Computed values

trigonal Y2Sb6Si2B9N9Te6 (P3) / r²SCAN+D4 / volume: 22.2 Å³/atom
monoclinic Ni5Mn4Al6Ge3O24 (C2/m) / r2SCAN meta-GGA / volume: 10.0 Å³/atom